Calculated properties

Q: What does HSE12s give for the (001) surface of RhTaO₄ (space group P2/c, no. 13) (5.1 Å thick)?
A: The EA is 4.86 eV.

Q: What does DFT-HSE06 give for a freestanding sheet of PdTeO₃ (space group P2₁/m, no. 11) (2L)?
A: The EA is 3.05 eV.

Q: What does DFT-PBEsol give for the (010) surface of ordered In₀.₅Ga₀.₅S (space group P2₁/m, no. 11) (9.2 Å thick)?
A: The EA is 3.71 eV.

Task: estimate the optPBE-vdW result for the (100) surface of ordered In₀.₂Ga₀.₂Al₀.₆P (space group Imm2, no. 44) (5.9 Å thick).
Answer: EA 5.10 eV

Q: What does DFT-r2SCAN give for a freestanding sheet of ordered Hf₀.₆Zr₀.₂Ti₀.₂Se₂ (space group Cm, no. 8) (2L)?
A: The EA is 5.32 eV.

Q: What does DFT-r2SCAN give for the (112̄0) surface of KLaSSe (space group R3m, no. 160) (10.8 Å thick)?
A: The EA is 2.10 eV.

Q: What does DFT-r2SCAN give for the (100) surface of ordered Sn₀.₅Ge₀.₅ (space group P2₁, no. 4) (12.6-Å-thick slab passivated with hydrogen)?
A: The EA is 4.09 eV.

Task: estimate the DFT-r2SCAN result for the (100) surface of Ba₄SbTe₂Br (space group I4/mmm, no. 139) (13.8 Å thick).
Answer: EA 2.35 eV

Task: estimate the DFT-HSE06 result for a freestanding sheet of In₂HfSe₃ (space group P2₁/m, no. 11) (1-layer slab).
Answer: EA 3.41 eV

Q: What does DFT-r2SCAN give for the (100) surface of CdSn₄Se₅ (space group I4/mmm, no. 139) (8.4 Å thick)?
A: The EA is 3.89 eV.

Task: estimate the DFT-r2SCAN result for the (11-20) surface of AgInSe2 (space group R3m) (8.6 Å film).
Answer: EA 4.67 eV

Task: estimate the TASK result for the (010) surface of Ga₃PAs₂ (space group Cc, no. 9) (5.9 Å thick).
Answer: EA 4.41 eV

Task: estimate the r2SCAN+rVV10 result for As_O (1-fold site) in a sheet of ZrW₂O₈ (zirconium tungstate) (1-in-24 replacement) (remark: doubtful).
Answer: EA 6.05 eV

Q: What does DFT-r2SCAN give for the (100) surface of RbLi₂F₃ (space group I4/mmm, no. 139) (7.7 Å thick)?
A: The EA is 0.51 eV.

Task: estimate the PBEsol+D3(BJ) result for the (101̄0) surface of GaAl₂As₃ (space group P6₃mc, no. 186) (10.4 Å thick).
Answer: EA 3.88 eV

Task: estimate the DFT (LDA) result for the (101) surface of RbCaCl₃ (rubidium calcium chloride) (space group P4/mbm, no. 127) (8.7 Å thick).
Answer: EA 2.79 eV

Task: estimate the DFT-r2SCAN result for the (10-10) surface of Li3LaAs2 (space group P-3m1) (11.2 Å film).
Answer: EA 3.40 eV

Q: What does HISS give for the (001) surface of HgP₂ (space group P4₃2₁2, no. 96) (9.8 Å thick)?
A: The EA is 3.19 eV.

Task: estimate the WC result for the (11-20) surface of CuBiS2 (space group R-3m) (10.4 Å film).
Answer: EA 4.33 eV

Task: estimate the DFT-r2SCAN result for a sheet of RhSbS3.
Answer: EA 4.77 eV

Task: estimate the TASK result for the (110) surface of chalcopyrite lithium aluminum telluride (20.2 Å thick).
Answer: EA 2.77 eV

Q: What does DFT-HSE06 give for the (112̄0) surface of MgO (magnesium oxide) (space group P6₃mc, no. 186) (4.9 Å thick)?
A: The EA is 2.15 eV.
As measured, MgO (Fm-3m) has an electron affinity of 0.85 eV.

Task: estimate the rVV10 result for a freestanding sheet of CaTlTeI (space group R3m, no. 160) (1-layer slab) (remark: doubtful).
Answer: EA 3.82 eV

Q: What does DFT-HSE06 give for the (100) surface of Na4InBr5 (space group I4/m) (9.6 Å film)?
A: The EA is 1.72 eV.

Q: What does HSE12s give for the (100) surface of Cs₃TaO₄ (space group I4̄2m, no. 121) (9.2 Å thick)?
A: The EA is 1.68 eV.

Q: What does DFT-r2SCAN give for the (110) surface of Sr₄PbS₅ (space group I4/m, no. 87) (20.0 Å thick)?
A: The EA is 1.30 eV.

Q: What does r2SCAN+D3(BJ) give for a freestanding sheet of AgSeO₃ (space group P1̄, no. 2) (1-layer slab)?
A: The EA is 6.16 eV.

Q: What does DFT-r2SCAN give for the (112̄0) surface of CsSnSb (space group P6₃mc, no. 186) (4.5 Å thick)?
A: The EA is 1.91 eV.

Q: What does SCAN give for the (100) surface of LiAuS₂ (space group C2/m, no. 12) (13.4 Å thick)?
A: The EA is 5.41 eV.

Q: What does HSE06+D3 give for a freestanding sheet of YZnPS (space group R3̄m, no. 166) (1-layer slab)?
A: The EA is 4.81 eV.

Task: estimate the SOGGA result for the (010) surface of CuGa₂AsSe₂ (space group Cmc2₁, no. 36) (10.3 Å thick).
Answer: EA 4.04 eV

Q: What does LAK give for the (001) surface of TlCl (thallium chloride) (space group Fm3̄m, no. 225) (15.8 Å thick)?
A: The EA is 2.74 eV.